DFT results

Within r2SCAN with half a core hole, an O atom (neighbours Zn at 1.94 Å (which has 4 O), In at 2.07 Å (6 O), In at 2.18 Å (6 O), In at 2.34 Å (6 O); 3.59 Å from the defect) at an O vacancy (charge +2; the missing O was bonded to 2 Ga and 1 Zn; nearest metals Zn at 1.9 Å, Ga at 2.1 Å, Ga at 2.7 Å, In at 3.6 Å and Ga at 3.8 Å) in InGaZnO$_{4}$ in the amorphous phase (broadening = 1 eV, energy calibrated to expt. ZnO peak) (remark: not checked against measurements; a learned potential made the glass; includes a lasting rearrangement of the glass) is found to have a maximum cross-section σ$_{max}$ of the 1st of 3 O K-edge absorption peaks of 1.02 Mb, an O K-edge XAS peak cross-section (peak 2 of 3) of 1.15 Mb and an O K-edge XANES peak cross-section (peak 3 of 3) of 0.90 Mb.